First-principles data

1. K₂CaGeO₄ (space group I-4): BLYP+U (remark: doubtful: it relaxed to a cell whose proportions differ from the given one's by over 8%) CBM effective mass 0.46 m_e